CsCl-type lithium auride / r2SCAN / mass density: 11.60 g/cm^3
Ti3Fe5 in Im-3m / PBEsol / enthalpy of formation: -0.3 eV per atom
Sn2SeTe in R-3m / PBEsol / wavenumber of the lowest-lying optical phonon at the Brillouin zone centre (negative if imaginary): 34.20 cm⁻¹
CaF2-type nickel disilicide, +3% biaxial strain in (111), no Poisson relaxation / PBE / ⟨dNN⟩: 2.381 Å / smallest first-neighbour distance of nickel: 2.381 Å / longest Ni bond length in the first coordination shell: 2.413 Å
PbCdS2 in P3m1, P = 1 GPa / WC / orientationally averaged effective hole mass (harmonic average): 0.750 m_0
CdHgSeTe in Pmm2, +3.6% [001]/[010] shear strain / LDA / calculated band gap: 0.0 eV
AuCuSn2 in P-3m1, -4.5% [1-100] uniaxial strain / LDA (VWN) / average DOS within approximately ±0.2 eV of the Fermi level: 0.354 states/eV per atom / Fermi-surface average of vF: 10.77 10⁵ m/s
MoWCo4 in F-43m / PBE / average DOS within approximately ±0.2 eV of the Fermi level: 1.664 states/eV per atom / spin polarization near the Fermi level: -13.94 % / largest on-site spin moment: 0.429 μ_B
Ge3As4 in P63/m / r2SCAN / average DOS within approximately ±0.4 eV of the Fermi level: 0.233 states/eV per atom
TiNbN2 in P4/mmm / SevenNet-0 (machine-learned potential) / atomic volume: 10 A^3/atom
NbTi3C4 in Pmmm, +1.2% (001) biaxial strain / PBEsol (remark: doubtful: the k-mesh, or the interpolation on it, may be too coarse) / average DOS within approximately ±0.2 eV of the Fermi level: 0.250 states/eV per atom
HfZrAs2P2 in Pm / PBE / atomic volume: 18 A^3/atom
tantalum pentoxide in Pmm2 / PBE (remark: doubtful: it includes the strain energy of another functional's geometry) / enthalpy of formation: -2.8 eV per atom [expt.: Ta2O5 (phase not stated): formation enthalpy -2100 kJ/mol, or -3.1 eV/atom (298 K)]
sodium hexafluoroantimonate in Fm-3m / PBEsol / G_VRH: 8.78 GPa / modulus of elasticity (Hill average): 23.17 GPa / elastic constant C11: 52.71 GPa / elastic constant C12: 5.73 GPa / elastic constant C44: 3.89 GPa
Ga4SeS3 in P3m1 / revPBE+D3(BJ) / atomic volume: 22 A^3/atom
TaNbP2 in Pmm2, +1% uniaxial strain along [100] / LDA / average DOS within approximately ±0.2 eV of the Fermi level: 0.195 states/eV per atom / elastic strain energy: 1.049 meV per atom / uniaxial stress (tension positive): 2.235 GPa
Fe3NiB2 in Cmcm / rSCAN / calculated band gap: 0.0 eV
Sr2AgInO4 in P4/mmm, lattice fixed to that of Ba2AgInO4 / PBE / ⟨dNN⟩: 2.245 Å / average distance from the Sr site to its 8 nearest neighbors: 2.883 Å
PbSiGe2 in P3m1, +1% (0001) biaxial strain / PBE / calculated band gap: 0.0 eV
Mg2SiGeO6 in R3 / MACE-MPA-0 (machine-learned potential) / G_VRH: 105.6 GPa / modulus of elasticity (Hill average): 263.9 GPa / elastic constant C11: 372.1 GPa / elastic constant C12: 131.5 GPa / elastic constant C13: 70.46 GPa / elastic constant C33: 309.6 GPa
Cr6CdGe in Pm-3 / MACE-MPA-0 (machine-learned potential) / atomic volume: 13 A^3/atom
AlBNP in P3m1 / rVV10 / calculated band gap: 0.0 eV
AgSbO2 in P4mm / r²SCAN+rVV10 / CBM effective mass: 0.45 m_0
HfMoWTiO8 in Pmmm / revPBE / calculated band gap: 0.0 eV